Simulation summary

As3Bi2I3Sc2 [C2/m], nanosheet, layer count 1
functional: PBE+D3(BJ)
cleavage energy Ecl: 0.44 J/m2

GaS [R-3m], sheet, 3 layers
functional: PBE+D3(BJ)
cleavage energy Ecl: 0.31 J/m2

1T-hafnium disulfide [P-3m1], nanosheet, 2 layers thick
functional: PET-OMat-S+D3(BJ) (machine-learned potential)
cleavage energy Ecl: 0.43 J/m2

GeSSe [P3m1], nanosheet, 3 layers thick
functional: MACE-MPA-0+D3(BJ) (machine-learned potential)
cleavage energy Ecl: 0.47 J/m2